Computed values

With DFT-PBEsol, we obtain for a neutral zinc vacancy in MgCd2ZnSe4 (magnesium cadmium zinc selenide) (#111) (32-atom cell, μi = μi(pure element)) a defect formation energy of 3.62 eV. Calculations on a neutral titanium interstitial in Ti-Cu-Al compound Ti6CuAl (#187) (24-atom cell, μi = μi(pure element)) with DFT (LDA) (remark: doubtful: it includes the strain energy of another functional's geometry) yield a defect formation energy of 0.98 eV. Calculations on a neutral silver vacancy in SrAg2BiF8 (strontium silver bismuth fluoride) (#2) (36-atom cell, μi = μi(pure element)) with DFT-PBEsol yield a defect formation energy of 1.23 eV. Calculations on a neutral Si vacancy (site 1 of 8) in Si8Ge3Sn5 (P1) (32-atom cell, from the pure elements) with DFT-PBEsol yield a defect formation energy of 1.50 eV.